DFT results

Task: estimate the transition-state theory on HSE06-D3(BJ)//r2SCAN+rVV10 result for the reaction [C2H3O2]* + Hf(NEtMe)4 → NEtMe* + [C2H3O2]Hf(NEtMe)3 (Hf(NEtMe)4 = tetrakis(ethylmethylamido)hafnium) at a full inhibitor layer of acetic acid (bound by AcOH + OH* → C2H3O2* + H2O; 3.4 per nm²), less one molecule per cell, on non-crystalline SiO2 with 4.1 surface OH groups per square nanometer (supercell area 1.45 nm², p_gas = 10 Pa) (remark: not checked against measurements; from a constrained structure, not a true saddle; one patch of a glass that a learned potential made; the slab has a lower form; with estimated vibrations).
Answer: log10(r_net / s⁻¹) per site at 150 °C, competing reactions neglected -7.2, log10(r_net / s⁻¹) per site at 250 °C, competing reactions neglected -7.4 and log10(r_net / s⁻¹) per site at 350 °C, competing reactions neglected -7.4